We ran transition-state theory on r²SCAN+rVV10 on the reaction [C4H10O3P]H* + MoO2Cl2 → [C4H10O3P]MoO2Cl* + HCl at a full inhibitor layer of butylphosphonic acid (bound by BuPO3H2 + OH* → PC4H10O3* + H2O; 4.5 per nm²) on hydroxylated monoclinic ZrO<sub>2</sub> (-111) surface with a bridging OH density of 4.5 nm⁻² (10 Pa gas pressure, 1.33 nm² cell) (remark: not checked against measurements; a chelated product may be lower; the reference layer relaxed to a lower form; the separated products may be too high; with estimated vibrations) and found that its −k<sub>B</sub> d ln k<sub>des</sub>/d(1/T) of the gaseous product at 400 °C is 0.52 eV, its log10 of the attempt frequency for desorption of the volatile product in s⁻¹ at 400 °C is 15.0 and its log10 of the desorption rate constant of the gaseous product in s⁻¹ at 400 °C is 11.1.

We ran transition-state theory on optB88-vdW//r²SCAN+rVV10 on the reaction Ru(C6H6)(chd·H)* + H2 → Ru(chd·H)(H2)* + C6H6 (with the co-reactant's H-H bond parted) on amorphous Si3N4 with 4.3 NH2 and 4.3 NH per nm², carrying the product of N-H* + Ru(C6H6)(chd) → N-Ru(C6H6)(chd·H)* (10 Pa gas pressure, 1.16 nm² cell) (remark: not checked against measurements; its edge-sharing tetrahedra may be unusually reactive; one patch of a glass that a learned potential made; the precursor's own reaction is doubtful; the slab has a lower form) and found that its −k<sub>B</sub> d ln k<sub>des</sub>/d(1/T) of the gaseous product at 250 °C is 0.93 eV and its log10 of the desorption rate constant of the gaseous product in s⁻¹ at 250 °C is 7.3.

When the reaction O-H* + Mo(NMe2)4 → O-Mo(NMe2)3* + HNMe2 (Mo(NMe2)4 = tetrakis(dimethylamido)molybdenum) at a full inhibitor layer of acetic acid (bound by AcOH + OH* → C2H3O2* + H2O; 3.4 per nm²), less one molecule per cell, on amorphous SiO<sub>2</sub> surface bearing 4.1 OH groups per nm² (10 Pa gas pressure, 1.45 nm² cell) is calculated with transition-state theory on optB88-vdW//r²SCAN+rVV10 (remark: not checked against measurements; one patch of a glass that a learned potential made; the slab has a lower form; with estimated vibrations), the −k<sub>B</sub> d ln k<sub>des</sub>/d(1/T) of the gaseous product at 250 °C is 0.93 eV and the log10 of the desorption rate constant of the gaseous product in s⁻¹ at 250 °C is 10.0.

We ran transition-state theory on rev-vdW-DF2//r²SCAN+rVV10 on the reaction [C2H5O]* + Hf(NMe2)4 → NMe2* + [C2H5O]Hf(NMe2)3 (Hf(NMe2)4 = tetrakis(dimethylamido)hafnium) at a full inhibitor layer of ethanol (bound by EtOH + OH* → C2H5O* + H2O; 3.4 per nm²) on amorphous MoO<sub>3</sub>, OH coverage 4.1 nm⁻² (native MoOx model) (10 Pa gas pressure, 1.46 nm² cell) (remark: not checked against measurements; one patch of a glass that a learned potential made; with estimated vibrations) and found that its −k<sub>B</sub> d ln k<sub>des</sub>/d(1/T) of the gaseous product at 250 °C is 0.97 eV and its log10 of the desorption rate constant of the gaseous product in s⁻¹ at 250 °C is 10.2.

We ran transition-state theory on ωB97M-V//r²SCAN+rVV10 on the reaction [C4H9O3P]H* + Ru(EtCp)2 → [C4H9O3P]Ru(EtCp)* + EtCpH (Ru(EtCp)2 = bis(ethylcyclopentadienyl)ruthenium) at a full inhibitor layer of butylphosphonic acid (bound by BuPO3H2 + OH* → PC4H10O3* + H2O; 4.7 per nm²), less one molecule per cell, on amorphous Ta<sub>2</sub>O<sub>5</sub> surface bearing 4.7 OH groups per nm² (10 Pa gas pressure, 1.27 nm² cell) (remark: not checked against measurements; one patch of a glass that a learned potential made; the reference layer relaxed to a lower form; the separated products may be too high; the slab has a lower form; with estimated vibrations) and found that its −k<sub>B</sub> d ln k<sub>des</sub>/d(1/T) of the gaseous product at 250 °C is 1.39 eV and its log10 of the desorption rate constant of the gaseous product in s⁻¹ at 250 °C is 6.2.

When the reaction O-H* + HfCl4 → O-HfCl3* + HCl on hydroxylated hexagonal La2O3(0001), with 10.0 OH per nm² (1.20 nm² cell, gas at 10 Pa) is calculated with transition-state theory on HSE06-D3(BJ)//r²SCAN+rVV10 (remark: not checked against measurements; other bonds change too; the slab has a lower form; the surface has many forms, and lower ones may exist; with estimated vibrations), the −k<sub>B</sub> d ln k<sub>des</sub>/d(1/T) of the gaseous product at 250 °C is 0.47 eV and the log10 of the desorption rate constant of the gaseous product in s⁻¹ at 250 °C is 12.7.

When the reaction [CH3O]* + Hf(NMe2)4 → NMe2* + [CH3O]Hf(NMe2)3 (Hf(NMe2)4 = tetrakis(dimethylamido)hafnium) at a full inhibitor layer of trimethoxy(propyl)silane (bound by Si(nPr)(OMe)3 → SiC5H13O2* + CH3O*; 1.7 per nm²) on TiN (100), bare (10 Pa gas pressure, 1.78 nm² cell) is calculated with transition-state theory on r²SCAN+rVV10 (remark: not checked against measurements; other bonds change too; the separated products may be too high; with estimated vibrations), the −k<sub>B</sub> d ln k<sub>des</sub>/d(1/T) of the gaseous product at 250 °C is 1.10 eV, the log10 of the attempt frequency for desorption of the volatile product in s⁻¹ at 250 °C is 22.6 and the log10 of the desorption rate constant of the gaseous product in s⁻¹ at 250 °C is 12.0.

We ran transition-state theory on HSE06-D3(BJ)//r²SCAN+rVV10 on the reaction O-H* + AlMe2(OiPr) → O-AlMe2* + iPrOH (AlMe2(OiPr) = isopropoxodimethylaluminium) on OH-covered Cu<sub>2</sub>O(100) (5.6 bridging OH per nm²), a model for native Cu oxide (10 Pa gas pressure, 1.43 nm² cell) (remark: not checked against measurements) and found that its −k<sub>B</sub> d ln k<sub>des</sub>/d(1/T) of the gaseous product at 250 °C is 1.19 eV and its log10 of the desorption rate constant of the gaseous product in s⁻¹ at 250 °C is 5.9.

We ran transition-state theory on optB88-vdW//r²SCAN+rVV10 on the reaction O-H* + Ru(dmpd)2 → O-Ru(dmpd)* + Hdmpd (Ru(dmpd)2 = bis(2,4-dimethylpentadienyl)ruthenium) on amorphous TiO<sub>2</sub> surface bearing 4.1 OH groups per nm² (10 Pa gas pressure, 1.46 nm² cell) (remark: not checked against measurements; one patch of a glass that a learned potential made) and found that its −k<sub>B</sub> d ln k<sub>des</sub>/d(1/T) of the gaseous product at 250 °C is 1.82 eV and its log10 of the desorption rate constant of the gaseous product in s⁻¹ at 250 °C is 3.5.

When the reaction [C2H3O2]* + Ru(tmm)(CO)3 → [C2H3O2]Ru(tmm)(CO)2* + CO (Ru(tmm)(CO)3 = tricarbonyl(trimethylenemethane)ruthenium) at a full inhibitor layer of acetic acid (bound by AcOH + OH* → C2H3O2* + H2O; 6.7 per nm²), less one molecule per cell, on amorphous HfO<sub>2</sub> surface bearing 6.7 OH groups per nm² (10 Pa gas pressure, 1.19 nm² cell) is calculated with transition-state theory on optB88-vdW//r²SCAN+rVV10 (remark: not checked against measurements; one patch of a glass that a learned potential made; with estimated vibrations), the −k<sub>B</sub> d ln k<sub>des</sub>/d(1/T) of the gaseous product at 250 °C is 0.22 eV and the log10 of the desorption rate constant of the gaseous product in s⁻¹ at 250 °C is 11.8.

We ran transition-state theory on r²SCAN+rVV10 on the reaction [C2H5O]* + HfCl4 → Cl* + [C2H5O]HfCl3 at a full inhibitor layer of ethanol (bound by EtOH → C2H5O* + ½ H2; 5.9 per nm²), less one molecule per cell, on clean Mo(110) (10 Pa gas pressure, 1.54 nm² cell) (remark: not checked against measurements; the reference layer relaxed to a lower form; with estimated vibrations) and found that its −k<sub>B</sub> d ln k<sub>des</sub>/d(1/T) of the gaseous product at 250 °C is 1.31 eV, its log10 of the attempt frequency for desorption of the volatile product in s⁻¹ at 250 °C is 18.9 and its log10 of the desorption rate constant of the gaseous product in s⁻¹ at 250 °C is 6.3.

When the reaction C6H5S* + H* → PhSH at a full inhibitor layer of benzenethiol (bound by PhSH + OH* → C6H5S* + H2O; 2.7 per nm²) on amorphous Al<sub>2</sub>O<sub>3</sub> surface bearing 7.2 OH groups per nm² (cell footprint 1.11 nm²) is calculated with transition-state theory on HSE06-D3(BJ)//r²SCAN+rVV10 (remark: r2SCAN+rVV10 missed its lab check on layers' densities and losses; one patch of a glass that a learned potential made; other bonds change too; the reference surface relaxed to a lower form; the slab has a lower form), the −k<sub>B</sub> d ln k<sub>des</sub>/d(1/T) of the gaseous product at 250 °C is 0.80 eV and the log10 of the desorption rate constant of the gaseous product in s⁻¹ at 250 °C is 9.7.

We ran transition-state theory on HSE06-D3(BJ)//r²SCAN+rVV10 on the reaction OH* + BuSH → SBu* + H2O (BuSH = butanethiol) on wz-CoO(0001) with 5.7 bridging OH nm⁻², as a model of the native oxide on cobalt (10 Pa gas pressure, 1.40 nm² cell) (remark: not checked against measurements) and found that its −k<sub>B</sub> d ln k<sub>des</sub>/d(1/T) of the gaseous product at 250 °C is 0.63 eV and its log10 of the desorption rate constant of the gaseous product in s⁻¹ at 250 °C is 10.0.

When the reaction [C6H17N2Si]* + Ru(PhEt)(Et-chd) → [C6H17N2Si]Ru(PhEt)* + Et-chd (Ru(PhEt)(Et-chd) = (1-ethyl-1,4-cyclohexadiene)(ethylbenzene)ruthenium) at a full inhibitor layer of bis(dimethylamino)dimethylsilane (bound by SiMe2(NMe2)2 → SiC6H17N2* + ½ H2; 1.9 per nm²) on clean Ru(0001) (10 Pa gas pressure, 1.57 nm² cell) is calculated with transition-state theory on r²SCAN+rVV10 (remark: not checked against measurements; the separated products may be too high; with estimated vibrations), the −k<sub>B</sub> d ln k<sub>des</sub>/d(1/T) of the gaseous product at 250 °C is 0.83 eV, the log10 of the attempt frequency for desorption of the volatile product in s⁻¹ at 250 °C is 13.4 and the log10 of the desorption rate constant of the gaseous product in s⁻¹ at 250 °C is 5.4.